Simulation summary

r2SCAN predicts that the (211) surface of Co2GaGe (Fm-3m, No. 225) has an E_vac − EF of 4.5 eV.
r2SCAN predicts that Y24Al7RuO48 (Cm, No. 8) has a crystal density of 5.05 g cm⁻³, a decomposition energy (negative if stable) of 44 meV atom⁻¹ and an energy of cohesion of 6.97 eV/atom.
r2SCAN predicts that Li2Mg3Ga8O16 (Pm) (no spin) has an E_form of -2.3 eV/atom.
r2SCAN predicts that PbB2Se4 (I422, No. 97) has a compression modulus of 45 GPa.
an optimally tuned hybrid (PBE-based, with a spin-orbit correction) predicts that CuTeSeCl (P21/c) has a calculated band gap indirectness (E_dir − Eg) from the optimally tuned hybrid of 0.13 eV.
r2SCAN predicts that orthorhombic BiNbO4 has a crystal density of 7.23 g cm⁻³, a decomposition energy (negative if stable) of -37 meV atom⁻¹ and an energy of cohesion of 5.63 eV/atom. In experiments on BiNbO4 (phase not stated), the density is 7.297 g/cm³ (from XRD lattice parameters).
r²SCANh gives Ca2SiSe4 (Pnma, No. 62) a calculated band-gap energy of 3.5 eV.
r²SCAN+rVV10 predicts that the (100) surface of ZrV2C (Cmmm, No. 65) has a surface energy per unit area of 2.3 J/m2.